Calculated properties

The reaction Mo(PhEt)2 → Mo(PhEt)* + PhEt (Mo(PhEt)2 = bis(ethylbenzene)molybdenum) on methylated a-SiO2 representing SiOCH, with surface densities of 2.8 nm⁻² for Si-CH3 and 1.4 nm⁻² for OH (1.45 nm² supercell, gas pressure 10 Pa) was studied in transition-state theory on rev-vdW-DF2//r2SCAN+rVV10 (remark: this method missed its lab check on sticking probabilities; a higher saddle may lie on the way; a lower path may exist; an approximate top, which may be no true saddle; one patch of a glass that a learned potential made; the saddle covers only part of the step; the saddle may be that of another motion; the slab may have a lower form; with estimated vibrations), where its log10 of the net turnover frequency in s⁻¹ at 150 °C, neglecting competing reactions equals -25.1, its log10 of the net turnover frequency in s⁻¹ at 250 °C, neglecting competing reactions equals -20.0, its log10 of the net turnover frequency in s⁻¹ at 350 °C, neglecting competing reactions equals -16.6 and its log10 of the net turnover frequency in s⁻¹ at 450 °C, neglecting competing reactions equals -14.2.